Calculated properties

Formula, Symmetry, System, Functional, Remark, Defect formation enthalpy ΔHf [eV]
Al6As5P, #5, "neutral missing Al atom (VAl) (site 1 of 3), pure-element reservoirs, 48-atom supercell", SevenNet-l3i5 (machine-learned potential), -, 2.43
CrFe2Ni5, #139, "neutral Fe-on-Cr antisite defect (FeCr), pure-element reservoirs, 32-atom supercell", PBEsol, doubtful, -0.24